HSE run on thortveitite-type Mg2As2O7 (C2/m), +2% uniaxial strain along [010], other dimensions held finished: computed smallest direct gap = 5.267 eV, orientationally averaged effective hole mass (harmonic average) = 1.384 m0, median energy of optical transitions = 12.44 eV
DFT-LDA run on Pb7STe6 (R-3m), at 8 GPa finished: computed smallest direct gap = 0.396 eV
r2SCANh run on BiOF (R-3m, #166) finished: computed smallest direct gap = 4.450 eV [experiment: BiOF (P4/nmm): band gap = 3.4 eV]
evGW0@r2SCAN run on B4BiAsSb2 (Amm2, #38), +1.6% biaxial strain in (001), no Poisson relaxation finished: computed smallest direct gap = 0.947 eV, median energy of optical transitions = 5.131 eV